Within HSE06, C on the N site (C_N) in chalcopyrite beryllium silicon nitride (sublattice concentration 1/16) is found to have a calculated maximum gap around the Fermi energy of 2.024 eV, a calculated ε(lowest unoccupied) − ε(highest occupied) of 1.197 eV, a net spin magnetic moment per cell of 1 μB and a max. atomic spin moment ms of 0.354 μB.
Within r²SCAN, Cu on the Hg site (Cu_Hg) in Hg2CdTe3 (space group #5) (sublattice concentration 1/8) is found to have a calculated maximum gap around the Fermi energy of 0.821 eV and a calculated ε(lowest unoccupied) − ε(highest occupied) of 0.000 eV.
Al4GaSb5 (space group #8) was studied in r²SCAN, where its calculated maximum gap around the Fermi energy equals 1.331 eV and its calculated ε(lowest unoccupied) − ε(highest occupied) equals 1.331 eV. Experiment gives Al0.8Ga0.2Sb (alloy, F-43m) a band gap of 1.49 eV (300 K, cast ingot, p-type 8.6e17 to 2.8e18 cm-3, optical).
Within SCAN, a neutral vacant Pt site (Va_Pt) in half-Heusler SnPtTi (space group #216) (cell size N_atoms = 24) is found to have a calculated maximum gap around the Fermi energy of 0.650 eV and a calculated ε(lowest unoccupied) − ε(highest occupied) of 0.650 eV.
Within PBE+D3(BJ), GeSi3O8 (space group #5) is found to have a calculated maximum gap around the Fermi energy of 4.816 eV and a calculated ε(lowest unoccupied) − ε(highest occupied) of 4.816 eV.
Al2GaInP4 (space group #160) was studied in HSE03, where its calculated maximum gap around the Fermi energy equals 1.783 eV and its calculated ε(lowest unoccupied) − ε(highest occupied) equals 1.783 eV.
Within PBEsol, Sb on the Ge site (Sb_Ge) in a sheet of GeTiO3 (25% Sb doping) is found to have a calculated maximum gap around the Fermi energy of 1.673 eV and a calculated ε(lowest unoccupied) − ε(highest occupied) of 0.026 eV.
Zn3Mg2S4Se (space group #8) was studied in PBE0@PBE, where its calculated maximum gap around the Fermi energy equals 3.651 eV and its calculated ε(lowest unoccupied) − ε(highest occupied) equals 3.651 eV.
Within HSE06, GaBNP (space group Pmn21) is found to have a calculated maximum gap around the Fermi energy of 1.822 eV and a calculated ε(lowest unoccupied) − ε(highest occupied) of 1.822 eV.
Within LDA, a neutral Br-on-Cl antisite (Br_Cl) (site 2 of 2) in Li5Cl4Br (space group #139) (cell size N_atoms = 50) is found to have a calculated maximum gap around the Fermi energy of 5.756 eV and a calculated ε(lowest unoccupied) − ε(highest occupied) of 5.756 eV.
A neutral vacant N site (Va_N) (site 2 of 4) in Sc4InYN6 (space group #65) (cell size N_atoms = 24) was studied in PBE, where its calculated maximum gap around the Fermi energy equals 0.203 eV and its calculated ε(lowest unoccupied) − ε(highest occupied) equals 0.000 eV.
A neutral Al-on-Sc antisite (Al_Sc) (site 1 of 2) in AlInSc2N4 (space group #8) (cell size N_atoms = 32) was studied in PBEsol0, where its calculated maximum gap around the Fermi energy equals 3.370 eV and its calculated ε(lowest unoccupied) − ε(highest occupied) equals 3.370 eV.